According to r2SCAN+rVV10, one triplet O2 molecule in amorphous silicon oxycarbide with 9% C and no H (modelled as Si42C10O64) (at one cell's lowest site, centred 3.04 Å from the nearest atom of the undisturbed glass, closest contact O to O 3.07 Å, at rest) (remark: the glass is a bond-switching model; the search can miss sites where the gas takes an electron or reacts) has a net Bader charge on the molecule of -0.01 e, a fraction of the free-molecule spin retained on the molecule of 0.99, a separation of the bonded atoms in the molecule of 1.224 Å, a displacement of the most displaced atom of the amorphous host of 0.02 Å and a ΔE_strain of the amorphous host of 0.00 eV.

According to r2SCAN+rVV10, initially bare α-quartz SiO2(0001), closed by siloxane bridges, after adsorbing 7.0 HF per nm² (1.44 nm² cell) (remark: a rebuilt layer, which a real surface needn't reach) has a mean Bader charge on the unmodified surface, lifted O bonded to 1 added H of -1.67 e, a ⟨q_Bader⟩ after modification, lifted surface O bonded to 1 added H of -1.48 e, an average length on the unmodified surface of the back bonds to Si that stay intact, for surface O later lifted and bonded to 1 added H of 1.613 Å and a mean intact O–Si back-bond length after modification for a raised surface O atom bound to 1 added H of 1.617 Å.

At the DFT (r2SCAN) level, the As(Hf) defect in monoclinic HfO₂ (net charge +1 e) (remark: such values missed their lab check) shows an O 1s binding-energy shift from the defect-free crystal in the initial-state approximation (average of 2 atoms 1.8 Å from the defect center) of 0.91 eV, an initial-state O 1s core-level binding energy shift relative to pristine bulk for an atom 1.9 Å from the defect center (3rd highest value among 3 inequivalent site types at that distance) of 0.74 eV, an O 1s BE shift vs. defect-free bulk in the initial-state approximation (single atom 1.9 Å from the defect centre, 2nd highest in value of 3 environments at this distance) of 0.83 eV, an initial-state O 1s core-level binding-energy shift relative to the perfect crystal (single atom 1.9 Å from the defect center, highest value among 3 inequivalent sites at that distance) of 0.92 eV, an initial-state O 1s core-level binding energy shift relative to the pristine crystal for an atom 2.0 Å from the defect center of 0.54 eV and an initial-state O 1s core-level binding energy shift relative to the pristine crystal for an atom 2.9 Å from the defect center of -0.62 eV.

According to RPBE, Si substituting for Co at an ⟨a⟩-type edge dislocation on the prismatic plane in Co [P6₃/mmc] (slip vector 1/3⟨11-20⟩, slip plane (11̄00), dislocation line parallel to [0001], linear defect density 1 per 8.2 Å) has a shortest bond length of Si at the dislocation core of 2.31 Å, a q_Löwdin(Si) at the dislocation core of -0.66 e, a local magnetic moment of Si at the dislocation core (Hirshfeld partitioning) of 0.10 μB, a distance r from the core center, most stable site of 2.2 Å and an excess Voronoi volume of the lowest-energy site, evaluated in the undecorated dislocation core of -3.0 %.

According to PBEsol on r2SCAN+rVV10 geometries, a free-standing ZrO₂ slab (parent phase: antipolar orthorhombic Pbca, orientation: (011), cation layers: 3) (orientation given in the axes of a 10.1 × 5.3 × 5.1 Å cell, both faces clean) (remark: not checked against measurements) has an energy of the parent bulk crystal relative to the bulk monoclinic (P21/c) phase of 41.0 meV per cation.

According to r2SCAN+rVV10, an N atom (bonded to 2 C and Hf, and to Ru of the surface; one of 2 alike) of intact adsorbed HfCp(NMe2)3 on clean RuAl(110) surface (surface coverage 1.00 nm⁻²) (remark: partly dissociated, with a bond stretched by over 18%; at best metastable, as a reacted form is lower) has a shortest N–C bond length of 1.46 Å, a maximum N–C bond length of 1.47 Å, a bonded N–Hf distance of 2.13 Å, a nitrogen–ruthenium bond distance to the surface of 2.25 Å and a height h above the top non-H atom of the adsorbate-free slab of 2.4 Å.

According to scalar-relativistic r2SCAN, a free pair of neutral cobalt and yttrium atoms (for the lowest state found, signed by the polarity of the yttrium end) has an electric dipole moment μ(r = 1.2 Å) of 2.88 D, an electric dipole moment μ(r = 1.3 Å) of 2.52 D, an electric dipole moment μ(r = 1.4 Å) of 2.36 D, an electric dipole moment μ(r = 1.5 Å) of 2.39 D, an electric dipole moment μ(r = 1.6 Å) of 2.52 D and an electric dipole moment μ(r = 1.8 Å) of 2.88 D.

According to DFT (r2SCAN), a Ga atom (bonded to 4 O; 3.88 Å from the defect) at interstitial H (charge -1; as H on metal; nearest metals In at 1.7 Å, Ga at 2.7 Å, Zn at 3.0 Å, Zn at 3.3 Å and Ga at 3.5 Å) in reduced-density amorphous InGaZnO₄ (ρ = 5.24 g cm⁻³) (remark: such values missed their lab check; a learned potential made the glass; usually not the lowest form at this charge) has a quadrupole interaction constant C_Q of the ⁷¹Ga nucleus of -13.9 MHz and a quadrupole asymmetry parameter η of 0.80.

According to LAK on r2SCAN geometries, an In atom (bonded to 5 O; to 6 O without the defect; 2.50 Å from the defect) at an O vacancy (charge 0; the missing O was bonded to 3 In and 1 Ga; nearest metals Ga at 1.8 Å, In at 2.0 Å, In at 2.4 Å, In at 2.5 Å and Ga at 3.5 Å) in amorphous oxide with a metal composition of In:Ga:Zn = 2:1:2 (remark: such values missed their lab check, which had only other elements; a learned potential made the glass) has a ¹¹⁵In NMR quadrupolar coupling parameter C_Q of -183 MHz.

According to scalar-relativistic MP2, a homonuclear pair of neutral rubidium atoms in isolation (lowest-energy electronic solution found, head-on encounter, energy as E_CM) (remark: not checked against measurements) has a r_min at 1 eV of 2.670 Å, a r_min at 3 eV of 2.315 Å, a r_min at 10 eV of 1.928 Å, a r_min at 30 eV of 1.575 Å, a r_min at 100 eV of 1.202 Å and a r_min at 300 eV of 0.894 Å.

At the transition-state theory on r2SCAN+rVV10 level, the reaction MoOCl4 → MoOCl3* + Cl* on bare WC(0001), ending in W (supercell area 0.88 nm², p_gas = 10 Pa) (remark: this method missed its lab check on sticking probabilities; an upper limit; no saddle was found) shows a log10 of the probability of reaction per gas-surface collision at 250 °C of 0.0.

According to ωB97M-V//ωB97X-D3(BJ), the gas-phase dissociative ionization e⁻ + Hguan → guan⁺ (rearranged) + H + 2 e⁻ (parent molecule: N,N'-diisopropyl-N'',N''-dimethylguanidine, guan: the neutral radical of the N,N'-diisopropyl-2-dimethylamidoguanidinato ligand) has a thermochemical reaction threshold ΔE(0 K) of 9.56 eV.

According to RPBE-D3//r2SCAN+rVV10, AlMe3 on Cl-terminated Si(100)-(2×1) with one Cl per dimer atom (non-dissociative adsorption, θ = 0.85 nm⁻²) (remark: not checked against measurements; counts from the monomer, though the vapour can be largely dimers; at best metastable, as a reacted form is lower in r2SCAN+rVV10) has an adsorption energy E_ads (negative = exothermic) of -0.31 eV.

At the ωB97M-V//ωB97X-D3(BJ) level, gaseous Bi(SH)3 (name: tris(sulfanyl)bismuth) shows an energy change on structural relaxation of the cation after vertical ionization of -0.63 eV and an E(anion//anion) − E(anion//neutral) of -1.26 eV.

At the RPBE//r2SCAN+rVV10 level, the reaction N(surface) + 3 HCl(g) → 3 Cl(surface) + NH3(g) on initially bare β-Si3N4(10-10), after replacing 0.8 N per nm² by 3 Cl each (1.32 nm² cell) (remark: not checked against measurements; a rebuilt layer, which a real surface needn't reach) shows an integral reaction energy at this coverage, averaged from zero coverage of -7.07 eV.

At the hybrid DFT (HSE06) level, a near-interface O vacancy with incorporated H in the Si₄O₅N₂/Si(001) stack (distance from interface 1 into the amorphous Si₄O₅N₂: 0.3 Å) (remark: one site in one model; not checked against measurements) shows a binding energy (positive if bound) relative to interstitial H 4.3 Å into the amorphous Si4O5N2 (Fermi level at the VBM of Si) of 0.90 eV and a binding energy (positive if bound) relative to interstitial H 4.3 Å into the amorphous Si4O5N2 (Fermi level at mid-gap of Si) of 0.90 eV.